Computed values

Within DFT-r2SCAN, an In atom (bonded to 6 O; 2.68 Å from the defect) at interstitial H (charge -1; as a hydroxyl; nearest metals Zn at 2.4 Å, Ga at 2.5 Å, In at 2.6 Å, In at 2.7 Å and Zn at 3.0 Å) in amorphous InGaZnO4 quenched at 3 K/ps (remark: such values missed their lab check, which had only other elements; a learned potential made the glass; it may ionize in a larger cell; metals trap two of the electrons, and in HSE06 such forms are almost never as stable as charge +1; includes a lasting rearrangement of the glass) is found to have a C_Q(¹¹⁵In) of 127 MHz and an EFG asymmetry parameter η of 0.84.
An In atom (with a share of the trapped electrons; neighbours O at 2.12, 2.14, 2.16 and 2.27 Å; nearest metal In at 2.86 Å; 4.28 Å from the defect) at interstitial H (charge -1; as a hydroxyl; nearest metals Ga at 2.4 Å, Ga at 2.5 Å, In at 2.7 Å, Ga at 2.8 Å and In at 3.0 Å) in amorphous In-Ga-O with In:Ga = 3:1 was studied in LAK on r2SCAN geometries (remark: such values missed their lab check, which had only other elements; a learned potential made the glass; it may ionize in a larger cell; metals trap two of the electrons, and in HSE06 such forms are almost never as stable as charge +1; includes a lasting rearrangement of the glass), where its C_Q(¹¹⁵In) equals -58 MHz and its EFG asymmetry parameter η equals 0.84.
Within DFT-r2SCAN, an In atom (bonded to 6 O; to 5 O without the defect; 2.53 Å from the defect) at interstitial H (charge -1; as a hydroxyl; nearest metals Ga at 2.3 Å, In at 2.5 Å, In at 2.5 Å, In at 2.8 Å and Ga at 2.9 Å) in amorphous In-Ga-Zn-O (In:Ga:Zn = 3:1:1) (remark: such values missed their lab check, which had only other elements; a learned potential made the glass; it may ionize in a larger cell; metals trap two of the electrons, and in HSE06 such forms are almost never as stable as charge +1; includes a lasting rearrangement of the glass) is found to have a C_Q(¹¹⁵In) of 104 MHz and an EFG asymmetry parameter η of 0.53.
An In atom (with a share of the trapped electrons; neighbours O at 2.07, 2.13, 2.18 and 2.28 Å; nearest metal Ga at 2.70 Å; 1.83 Å from the defect) at an O vacancy (charge 0; the missing O was bonded to 2 In, 1 Ga and 1 Zn; nearest metals Ga at 1.6 Å, In at 1.8 Å, Zn at 2.3 Å, In at 2.7 Å and In at 3.5 Å) in amorphous In-Ga-Zn-O (In:Ga:Zn = 5:1:6) was studied in HSE06 on r2SCAN geometries (remark: such values missed their lab check, which had only other elements; a learned potential made the glass), where its C_Q(¹¹⁵In) equals 374 MHz and its EFG asymmetry parameter η equals 0.26.
An In atom (bonded to 6 O; 2.78 Å from the defect) at an O vacancy holding one H (charge +1; as H on metal; the missing O was bonded to 4 In; nearest metals In at 2.1 Å, In at 2.2 Å, In at 2.8 Å, Zn at 3.2 Å and In at 3.2 Å) in amorphous In-Zn oxide (In:Zn = 1:1) was studied in LAK on r2SCAN geometries (remark: such values missed their lab check, which had only other elements; a learned potential made the glass; includes a lasting rearrangement of the glass), where its C_Q(¹¹⁵In) equals -253 MHz.
An In atom (with a share of the trapped electrons; neighbours O at 2.17, 2.19, 2.20 and 2.42 Å; nearest metal Ga at 3.16 Å; 1.92 Å from the defect) at an O vacancy (charge 0; the missing O was bonded to 1 In, 1 Ga and 1 Zn; nearest metals In at 1.9 Å, Zn at 2.0 Å, Ga at 2.0 Å, Zn at 3.2 Å and Zn at 3.3 Å) in amorphous In-Ga-Zn-O (In:Ga:Zn = 1:1:4) was studied in DFT-r2SCAN (remark: such values missed their lab check, which had only other elements; a learned potential made the glass; it may ionize in a larger cell; the sign means little, as η is near 1), where its C_Q(¹¹⁵In) equals -136 MHz and its EFG asymmetry parameter η equals 0.99.
An In atom (bonded to 6 O at 2.10 to 2.47 Å) in amorphous In-Ga-O with In:Ga = 1:1 (sample 1, generated by quenching, no defect introduced) was studied in DFT-r2SCAN (remark: such values missed their lab check, which had only other elements; a learned potential made the glass; the sign means little, as η is near 1), where its C_Q(¹¹⁵In) equals 149 MHz and its EFG asymmetry parameter η equals 0.93.
An In atom (with a share of the trapped electrons; neighbours O at 2.16, 2.18, 2.21 and 2.37 Å; nearest metal In at 2.92 Å; 2.87 Å from the defect) at interstitial H (charge -1; as a hydroxyl; nearest metals Ga at 2.4 Å, In at 2.8 Å, In at 2.9 Å, In at 3.1 Å and Ga at 3.1 Å) in amorphous In-Ga-Zn-O (In:Ga:Zn = 3:2:1) was studied in LAK on r2SCAN geometries (remark: such values missed their lab check, which had only other elements; a learned potential made the glass; metals trap two of the electrons, and in HSE06 such forms are almost never as stable as charge +1; includes a lasting rearrangement of the glass), where its C_Q(¹¹⁵In) equals 191 MHz and its EFG asymmetry parameter η equals 0.87.
An In atom (bonded to 5 O; 3.55 Å from the defect) at an O vacancy holding two H (charge +2; as one H on metal and a hydroxyl; the missing O was bonded to 2 In, 1 Ga and 1 Zn; nearest metals In at 1.6 Å, Ga at 2.4 Å, In at 2.5 Å, Zn at 2.8 Å and In at 3.7 Å) in amorphous In-Ga-Zn-O (In:Ga:Zn = 4:1:1) was studied in HSE06 on r2SCAN geometries (remark: such values missed their lab check, which had only other elements; a learned potential made the glass), where its C_Q(¹¹⁵In) equals 154 MHz.
An In atom (bonded to 5 O; to 6 O without the defect; 2.10 Å from the defect) at an O vacancy (charge 0; the missing O was bonded to 2 In and 1 Zn; nearest metals Zn at 1.7 Å, In at 1.9 Å, In at 2.1 Å, In at 3.3 Å and Zn at 3.5 Å) in amorphous In-Ga-Zn oxide (In:Ga:Zn = 2:1:3) was studied in HSE06 on r2SCAN geometries (remark: such values missed their lab check, which had only other elements; a learned potential made the glass; it may ionize in a larger cell), where its C_Q(¹¹⁵In) equals 302 MHz.
Within LAK on r2SCAN geometries, an In atom (bonded to 5 O; 2.59 Å from the defect) at interstitial H (charge -1; as a hydroxyl; nearest metals Ga at 2.4 Å, Zn at 2.5 Å, In at 2.6 Å, Zn at 2.7 Å and Ga at 3.1 Å) in amorphous In-Ga-Zn-O (In:Ga:Zn = 2:1:1) (remark: such values missed their lab check, which had only other elements; a learned potential made the glass; metals trap two of the electrons, and in HSE06 such forms are almost never as stable as charge +1; includes a lasting rearrangement of the glass) is found to have a C_Q(¹¹⁵In) of -214 MHz.
Within DFT-r2SCAN, an In atom (bonded to 6 O at 2.12 to 2.44 Å) in amorphous In-Ga-Zn-O (In:Ga:Zn = 5:1:3) (sample 2, generated by quenching, no defect introduced) (remark: such values missed their lab check, which had only other elements; a learned potential made the glass) is found to have a C_Q(¹¹⁵In) of -179 MHz and an EFG asymmetry parameter η of 0.60.
An In atom (bonded to 5 O; 3.42 Å from the defect) at an O vacancy (charge 0; the missing O was bonded to 1 In, 1 Ga and 1 Zn; nearest metals Ga at 1.4 Å, Zn at 1.6 Å, In at 2.4 Å, Ga at 3.1 Å and In at 3.4 Å) in amorphous In-Ga-Zn-O (In:Ga:Zn = 1:3:2) was studied in HSE06 on r2SCAN geometries (remark: such values missed their lab check, which had only other elements; a learned potential made the glass), where its C_Q(¹¹⁵In) equals -283 MHz.
An In atom (bonded to 6 O; 3.15 Å from the defect) at interstitial H (charge +1; as a hydroxyl; nearest metals In at 2.5 Å, In at 2.7 Å, Zn at 2.7 Å, In at 2.9 Å and In at 3.1 Å) in amorphous In-Ga-Zn-O (In:Ga:Zn = 10:1:1) was studied in LAK on r2SCAN geometries (remark: such values missed their lab check, which had only other elements; a learned potential made the glass; the sign means little, as η is near 1), where its C_Q(¹¹⁵In) equals -186 MHz.
Within DFT-r2SCAN, an In atom (bonded to 5 O; 3.96 Å from the defect) (the lower in coupling of 2 such) at an O vacancy (charge 0; the missing O was bonded to 3 In; nearest metals In at 1.9 Å, In at 2.4 Å, In at 3.1 Å, In at 3.7 Å and In at 3.8 Å) in amorphous In2O3 (remark: such values missed their lab check, which had only other elements; a learned potential made the glass; the structure isn't a minimum in HSE06; it may ionize in a larger cell; includes a lasting rearrangement of the glass) is found to have a C_Q(¹¹⁵In) of 144 MHz and an EFG asymmetry parameter η of 0.85.
An In atom (bonded to 5 O; 2.68 Å from the defect) at interstitial H (charge -1; as a hydroxyl; nearest metals Zn at 2.6 Å, In at 2.7 Å, In at 2.7 Å, In at 2.8 Å and Zn at 3.0 Å) in amorphous In-Ga-Zn-O (In:Ga:Zn = 2:1:2) was studied in DFT-r2SCAN (remark: such values missed their lab check, which had only other elements; a learned potential made the glass; metals trap two of the electrons, and in HSE06 such forms are almost never as stable as charge +1; includes a lasting rearrangement of the glass), where its C_Q(¹¹⁵In) equals -194 MHz and its EFG asymmetry parameter η equals 0.39.